DFT results

At the PBEsol+DMFT level, hexagonal Ir5Ni in P-6m2 shows a maximum dynamically screened moment of a d shell in the paramagnetic state of 0.191 μB, a max. d-shell μ_inst of 1.084 μB and a QP mass enhancement of 1.173. According to HSE06, Cu2ZrTe3 in C2/m (at 4 GPa) has a volume per atom of 23.6 Å^3/atom.